DFT results

We ran PBEsol ΔSCF on r2SCAN+rVV10 geometries on a surface Al atom (bonded to 5 O, and to N of the adsorbate; 1.8 Å below the adsorbate-free surface's top heavy atom) beside intact adsorbed Mo(NMe2)4 on amorphous Al2O3 with 7.2 OH per nm² (coverage 0.90 per nm²) (remark: its lab check passed, but had no case like this; one small patch, and a learned potential made the glass; the surface is metastable, as it has a lower form; at best metastable, as a reacted form is lower) and found that its Al 2p3/2 BE shift from the substrate signal is 0.21 eV.